compound	system	method	remark	IR band intensity per simulation cell (electric field along the surface normal) [km/mol]
SiO2(101) (α-cristobalite, 4.9 single silanols/nm²)	band of the bend of OH bonded to Si (one mode per cell) at the reacting site before the step O-HfCl(OH)2* + H2O → O-Hf(OH)3* + HCl (earlier: HfCl4 binds at O-H and loses Cl as HCl, then H2O replaces the grafted group's Cl with OH, releasing HCl (twice)), cell covering 1.6 square nanometres	PBEsol	not checked against measurements	25